Calculated properties

ZrSiO4 (I41/amd), Al on Si's site next to Al on Si's site, charge -1, spin 1/2, about Cs symmetry, nucleus: Zr with 8 O at 2.11 to 2.34 Å, 2.34 Å from the atom with the most spin; r2SCAN on HSE06 geometries (remark: this charge is never the stable one); quadrupole interaction constant eQV_zz/h for zirconium-91 -17.7 MHz; N↑ − N↓ in the atom's Voronoi cell -0.010 electrons
monoclinic ZrO2 (P21/c), Si on Zr's site next to a vacancy of O, charge +1, spin 1/2, on the O site with 3 Zr at a mean 2.09 Å, about C1 symmetry, nucleus: Zr with 6 O at 2.03 to 2.29 Å, with the most spin; DD-PBE0 on HSE06 geometries (remark: not checked against measurements; this charge is never the stable one); quadrupole interaction constant eQV_zz/h for zirconium-91 -47.1 MHz
ordered Hf<sub>0.5</sub>Zr<sub>0.5</sub>O<sub>2</sub> (Pc), Sr–vacancy complex (Sr<sub>Hf</sub>–V<sub>O</sub>), polar orthorhombic phase, Hf and Zr in alternate (001) planes, charge -1, spin 1/2, on the O site with 2 Hf and 1 Zr at a mean 2.11 Å, about C1 symmetry, nucleus: Zr with 7 O at 2.04 to 2.27 Å, 3.53 Å from the atom with the most spin; hybrid DFT (HSE06); quadrupole interaction constant eQV_zz/h for zirconium-91 21.7 MHz; asymmetry parameter of the electric-field-gradient (EFG) tensor 0.60; N↑ − N↓ in the atom's Voronoi cell 0.008 electrons; s contribution to the site's PAW-sphere spin magnetisation 0.003 electrons; d-projected spin magnetization within the atom's PAW sphere 0.005 electrons
wurtzite AlN (P63mc), Zr on Al's site next to interstitial N, charge +1, spin 1/2, about C1 symmetry, nucleus: Zr with 6 N at 2.03 to 2.66 Å, part of the defect, 2.06 Å from the atom with the most spin; r2SCAN on HSE06 geometries; quadrupole interaction constant eQV_zz/h for zirconium-91 40.8 MHz; N↑ − N↓ in the atom's Voronoi cell -0.014 electrons